Calculated properties

Compound & Case & Theory & Remark & one third of the trace of the 14N hyperfine tensor A, atom with the most spin, charge state 0 [MHz] \\
\hline
vacancy on the Ga site near the interface of SiO$_{2}$ on both polar surfaces of Al$_{0.25}$Ga$_{0.75}$N & 1.2 Å into the Al0.25Ga0.75N from interface 2, the N face, (000-1), of Al0.25Ga0.75N against SiO2, at a site bonded to 4 N & hybrid DFT (HSE06) & one site in one model; this method missed its lab check & 24.0 \\